DFT results

monoclinic GaSiO₅B in C2/c
functional: r2SCAN
calculated band gap: 4.52 eV

hexagonal GaCo₂F₇ in P6₃/mmc
functional: r2SCAN+U
calculated band gap: 3.92 eV